First-principles data

Calculations on Sr2TiSnO6 (I4/m) with r2SCANh (remark: doubtful: it includes the strain energy of another functional's geometry) yield a mixing energy relative to SrTiO3 and SrSnO3 in the I4/mcm structure of 3.557 meV/atom.